Calculated properties

Task: estimate the vdW-DF3-opt1 result for NaLi3S4 (space group No. 21).
Answer: computed band-gap energy 1.5 eV

Task: estimate the DD-RSH-CAM result for La3BiO3 (space group No. 12).
Answer: computed max. energy gap near E_F 1.138 eV and computed energy separation between the highest filled and lowest empty states 1.138 eV